At the HSE06 level, PdCuTe4 [P2/m] shows a computed bandgap energy of 0.00 eV.